First-principles data

crystal; symmetry; functional; result
Na4BrCl3; Pm-3m; r2SCAN0; "calculated minimum direct band gap 7.38 eV; crystallographic density D_x 2.51 g/cm3; energy above the convex hull of competing phases 10 meV atom⁻¹"
monoclinic OsNa₂SbO₆; C2/m; DFT-r2SCAN; calculated minimum direct band gap 0.80 eV
KLi2NbO4; Ama2; DFT-HSE06; calculated minimum direct band gap 6.15 eV
orthorhombic ScLiGe₂O₆; Pmn2₁; DFT-HSE06; calculated minimum direct band gap 5.17 eV
La4BiO4Cl; Cmmm; DFT-HSE06; calculated minimum direct band gap 2.63 eV
trigonal La₂GeI₂; P3̄m1; DFT-HSE06; calculated minimum direct band gap 0.71 eV
monoclinic Ca₃B₂N₄; C2/m; DFT-HSE06; calculated minimum direct band gap 3.72 eV
LaGdPdTe3; Cmcm; DFT-r2SCAN; calculated minimum direct band gap 0.14 eV